When Sr2La3ScSn2O12 (space group No. 146) is calculated with MACE-MPA-0 (machine-learned potential), the elastic Debye temperature is 403.9 K.